{"compound": "LaRh₂P₂", "space_group": "I4/mmm", "method": "DFT (r2SCAN)", "crystallographic density Dx [g/cm^3]": 7.587, "avg. NN distance rNN [Å]": 2.523, "unit-cell edge length a [Å]": 3.904, "lattice parameter c [Å]": 11.68, "average distance from the Rh site to its 4 nearest neighbors [Å]": 2.355}
{"compound": "CrMoSi₄C₆", "space_group": "P3m1", "method": "HSE12s", "magnetization M [μB/atom]": 0.17}